formula & space group & case & theory & strain energy [meV per atom] & tension-positive uniaxial stress [GPa] \\
\hline
Al2Ga2N3As & P3m1 & -3.6% uniaxial strain along [0001] & PET-OMat-S (machine-learned potential) & 12.49 & -8.184 \\